DFT-r2SCAN run on Fe3Al8 (C2/c) finished: width of the hyperbolic range of photon energy = 0.00 eV, chroma C* = 2, lightness L* = 75, redness a* = 2, yellowness b* = 0.0, least plasma energy over polarisations = 1.25 eV
DFT-r2SCAN run on ZrNi3Ga2 (P6/mmm, hexagonal) finished: width of the hyperbolic range of photon energy = 0.00 eV, chroma C* = 5, lightness L* = 76.3, redness a* = 2, yellowness b* = 5, least plasma energy over polarisations = 2.04 eV
DFT-r2SCAN run on Fe5Co2 (R-3m, rhombohedral) finished: width of the hyperbolic range of photon energy = 0.00 eV, chroma C* = 1, lightness L* = 77.5, redness a* = 1, yellowness b* = 1, least plasma energy over polarisations = 6.09 eV
DFT-r2SCAN run on Nb3B4 (Immm) finished: width of the hyperbolic range of photon energy = 0.00 eV, chroma C* = 1, lightness L* = 76, least plasma energy over polarisations = 5.46 eV, ratio of the second-greatest to the greatest of the three principal plasma energies = 0.90, transmittance of daylight through a film 10 nm thick = 24 %
DFT-r2SCAN run on TmTl7 (Fm-3m, cubic) finished: width of the hyperbolic range of photon energy = 0.00 eV, chroma C* = 3, lightness L* = 90, redness a* = 2, yellowness b* = 2, least plasma energy over polarisations = 5.70 eV
r2SCAN+rVV10 run on BaLa3Te4 (Cmmm, orthorhombic) finished: width of the hyperbolic range of photon energy = 0.00 eV, chroma C* = 24, lightness L* = 40, redness a* = 21, yellowness b* = -12, least plasma energy over polarisations = 3.71 eV
DFT-r2SCAN run on Hf3Ge (P42/n) finished: width of the hyperbolic range of photon energy = 0.00 eV, chroma C* = 5, lightness L* = 76, redness a* = 1, yellowness b* = 5, least plasma energy over polarisations = 1.28 eV
DFT-r2SCAN run on ThCu2Sn2 (P4/nmm, tetragonal) finished: width of the hyperbolic range of photon energy = 0.00 eV, chroma C* = 2, lightness L* = 79, redness a* = -1, yellowness b* = 2, least plasma energy over polarisations = 1.71 eV
DFT-r2SCAN run on Hf2Se (Pnnm, orthorhombic) finished: width of the hyperbolic range of photon energy = 0.00 eV, chroma C* = 2, lightness L* = 76, redness a* = -1, yellowness b* = 1, least plasma energy over polarisations = 1.58 eV
DFT-r2SCAN run on hexagonal Laves phase LuRe2 finished: width of the hyperbolic range of photon energy = 0.00 eV, chroma C* = 6, lightness L* = 83.1, redness a* = 1, yellowness b* = 6, least plasma energy over polarisations = 3.98 eV
DFT-r2SCAN run on TiW3 (Fm-3m, cubic) finished: width of the hyperbolic range of photon energy = 0.00 eV, chroma C* = 3, lightness L* = 78.4, redness a* = -1, yellowness b* = 2, least plasma energy over polarisations = 7.42 eV
r2SCAN+rVV10 run on Zr2CuSb3 (P21/m, monoclinic) finished: width of the hyperbolic range of photon energy = 0.00 eV, chroma C* = 1, lightness L* = 74, redness a* = 1, yellowness b* = 0.0, least plasma energy over polarisations = 1.61 eV
DFT-r2SCAN run on HfNiBi (Pmma) finished: width of the hyperbolic range of photon energy = 0.37 eV, chroma C* = 4, lightness L* = 74, redness a* = 4, yellowness b* = 2, least plasma energy over polarisations = 1.19 eV
DFT-r2SCAN run on D022 NbGa3 finished: width of the hyperbolic range of photon energy = 0.00 eV, chroma C* = 5, lightness L* = 77, redness a* = 3, yellowness b* = -4, least plasma energy over polarisations = 2.09 eV
DFT-r2SCAN run on Ta5Mo4Fe (P4/mmm, tetragonal) finished: width of the hyperbolic range of photon energy = 0.00 eV, chroma C* = 3, lightness L* = 78, redness a* = 2, yellowness b* = 1, least plasma energy over polarisations = 3.76 eV
DFT-r2SCAN run on Pd8Se (I4/mmm, tetragonal) finished: width of the hyperbolic range of photon energy = 0.00 eV, chroma C* = 5, lightness L* = 87, redness a* = 0.00, yellowness b* = 5, least plasma energy over polarisations = 3.77 eV